Calculated properties

We ran ωB97X-D3(BJ) on the gas-phase insertion reaction of SiH₂ with RhCl(CO)₂ giving Rh(SiH₂Cl)(CO)₂ (remark: the bond is only partly broken in the product) and found that its Rh Hirshfeld charge (product) is 0.06 e and its Si Hirshfeld charge (product) is 0.19 e.